Calculations on VHfO<sub>4</sub> [R-3m, rhombohedral] with AM05 yield a near-Fermi-level density of states (DOS, window half-width ≈ 0.2 eV) of 0.490 states/eV per atom, a spin polarization P close to the Fermi level of 100 % and a largest local magnetic moment (spin contribution) of 1.057 Bohr magnetons.

With HSE06@PBE, we obtain for Si<sub>2</sub>GeO<sub>6</sub> [C222, orthorhombic] (biaxial ε<sub>∥</sub> = -1%, (100) plane) a calculated band gap of 6.61 eV.

With PET-OMat-S (machine-learned potential), we obtain for Pb3SnTi2O9 [Pmm2] (+3.6% biaxial strain in the (010) plane) an E<sub>strained</sub> − E<sub>unstrained</sub> of 11.20 meV/atom and a mean in-plane stress σ<sub>∥</sub> (positive = tensile) of 3.247 GPa.

Calculations on Sn<sub>3</sub>S<sub>5</sub>Se [P3m1, trigonal] with PBE+D3(BJ) yield a calculated band gap of 0.77 eV.

With r2SCAN meta-GGA, we obtain for LuSiGeNbO8 [I-4m2] a density of 6.080 g/cm^3, an average nearest-neighbor distance of 1.759 angstrom, an a of 6.681 angstrom, a c-axis lattice parameter of 6.077 angstrom and an average distance from the Lu site to its 8 nearest neighbors of 2.273 angstrom.

Calculations on Ni<sub>2</sub>PtFe [P-6m2, hexagonal] (uniaxial [1-100] strain of -1.2%) with EAM (force field) yield an average volume per atom of 11.8 Å³/atom.

Calculations on MnCrS<sub>2</sub> [Imm2, orthorhombic] with MACE-MPA-0 (machine-learned potential) yield a K<sub>0</sub> of 44 GPa.

With DFT-LDA, we obtain for SnPN<sub>3</sub> [Amm2, orthorhombic] a harmonic average of the effective mass of holes over crystal directions of 0.978 m₀.

With optB88-vdW, we obtain for HfTe<sub>2</sub> [P-3m1, trigonal] (uniaxial [1-100] strain of -4.5%) an average volume per atom of 30.9 Å³/atom.

With MEAM (force field), we obtain for Ni<sub>2</sub>CoMn [Pmmm, orthorhombic] (uniaxial [001] strain of +0.5%) an E<sub>strained</sub> − E<sub>unstrained</sub> of 0.166 meV/atom and a uniaxial stress σ (positive in tension) of 0.932 GPa.

Calculations on SnCd<sub>2</sub>Pb<sub>2</sub>Te<sub>5</sub> [R3m, rhombohedral] (biaxial ε<sub>∥</sub> = +1.5%, (0001) plane) with PET-OMat-S (machine-learned potential) yield an E<sub>strained</sub> − E<sub>unstrained</sub> of 2.331 meV/atom and a mean in-plane stress σ<sub>∥</sub> (positive = tensile) of 0.774 GPa.

Calculations on VMnSr<sub>3</sub>O<sub>7</sub> [Amm2, orthorhombic] with PBE+U yield an average volume per atom of 13.0 Å³/atom.

Calculations on Pd<sub>5</sub>Ag<sub>9</sub> [P3m1, trigonal] (constrained to the Ag<sub>9</sub>In<sub>5</sub> lattice) with vdW-DF-C09 (remark: doubtful) yield a near-Fermi-level density of states (DOS, window half-width ≈ 0.4 eV) of 0.668 states/eV per atom.

With r2SCAN meta-GGA, we obtain for tetragonal BaO<sub>2</sub> [I4/mmm, tetragonal] a harmonic average of the effective mass of holes over crystal directions of 2.872 m₀.

With SCAN, we obtain for WZrK<sub>2</sub>O<sub>6</sub> [P4/mmm, tetragonal] a near-Fermi-level density of states (DOS, window half-width ≈ 0.2 eV) of 0.091 states/eV per atom.

With GGA-PBE, we obtain for PdTiZr<sub>2</sub>Si<sub>4</sub> [Pm, monoclinic] (biaxial ε<sub>∥</sub> = -2.4%, (001) plane) a near-Fermi-level density of states (DOS, window half-width ≈ 0.2 eV) of 0.540 states/eV per atom, an E<sub>strained</sub> − E<sub>unstrained</sub> of 11.45 meV/atom and a mean in-plane stress σ<sub>∥</sub> (positive = tensile) of -4.666 GPa.